Task: estimate the PBE result for SnGeSi2O8 [Imm2].
Answer: mean electron effective mass 0.31 electron masses

Task: estimate the PBE result for CdHgZn3Se5 [Imm2].
Answer: mean electron effective mass 0.05 electron masses

Task: estimate the PBE+D3(BJ) result for MoSSe [P-6m2] (-2.25% biaxial strain in the (0001) plane, other dimensions held).
Answer: mean electron effective mass 0.46 electron masses

Q: What does rev-vdW-DF2 give for CdMoO₆Te [P4̄2₁m, no. 113] (-4.5% (001) biaxial strain)?
A: The mean electron effective mass is 1.27 electron masses.